As• site back-bonded to two Ga and one As, near the interface of Al2O3 grown on As-terminated GaAs(001), 1.6 Å into the GaAs from interface 2, the lower As-terminated (001) face of GaAs against Al2O3, total charge 0, reaction: As-H → H in one of that atom's back bonds by r2SCAN meta-GGA (remark: one path at one site in one model; the bonds that change differ from those named; not checked against measurements) -> energy of the transition state relative to the neutral passivated site alone 0.78 eV, energy of the final state relative to the neutral passivated site alone -0.32 eV